Calculated properties

According to r²SCAN+rVV10, TaSnO4 in #15 has a calculated minimum direct band gap of 2.32 eV.
At the r²SCAN+rVV10 level, BeZnSe2 in #29 shows a calculated minimum direct band gap of 3.18 eV.